When PdZnF6 [R-3, No. 148] is calculated with r2SCAN meta-GGA, the energy to give off F2 is 3.02 eV per molecule and the mass that the first step gives off as F2 is 6.6 %. We ran r2SCAN meta-GGA on SnScF7 [Imma, No. 74] (remark: the crystal is unstable) and found that its energy to give off F2 is 5.34 eV per molecule. We ran r2SCAN+U on AlMnF7 [Pmmn, No. 59] (remark: the crystal is unstable) and found that its energy to give off F2 is 1.72 eV per molecule. We ran r2SCAN meta-GGA on MnKF6 [R-3, No. 148] (remark: the crystal is unstable) and found that its energy to give off F2 is -0.08 eV per molecule. When manganese tetrafluoride [I41md, No. 109] is calculated with r2SCAN+U, the energy to give off F2 is 2.14 eV per molecule and the mass that the first step gives off as F2 is 14.5 %. When MnBeF6 [Cc, No. 9] is calculated with r2SCAN meta-GGA (remark: the crystal is unstable), the energy to give off F2 is 2.86 eV per molecule.